First-principles data

H-covered Ge(001)-2×1, reaction SiHCl3(g) + H* → SiHCl2* + HCl(g) (exchange with a surface group; the two bonds swap partners) at a surface Ge atom, 2.56 nm² cell by HSE06-D3(BJ)//r²SCAN+rVV10 (remark: not checked against measurements) -> surface reaction barrier from the adsorbed reactant, E_act 1.73 eV, ΔE‡ measured from the infinitely separated reactants 1.26 eV, backward barrier from the adsorbed products 1.31 eV, overall activation energy, largest rise from any state to a later one, with desorption included 1.73 eV
alpha-cristobalite SiO2 (101) surface, single silanol coverage 4.9 /nm², reaction O-H* + MgCp2 → O-Mg(C5H5)* + CpH (first ligand exchange), 1.63 nm² cell by RPBE//r²SCAN+rVV10 (remark: r2SCAN+rVV10 missed its lab check on barriers) -> highest minimum-to-saddle barrier 0.39 eV
bare Si(100)-p(2×2) with asymmetric dimers, reaction SiH(NMe2)3 → SiH(NMe2)2* + NMe2* (dissociative adsorption), 1.18 nm² cell by RPBE//r²SCAN+rVV10 (remark: r2SCAN+rVV10 missed its lab check on barriers) -> E(TS) − E(adsorbed reactants) 0.45 eV, energy of the activated complex with the isolated reactants taken as zero 0.45 eV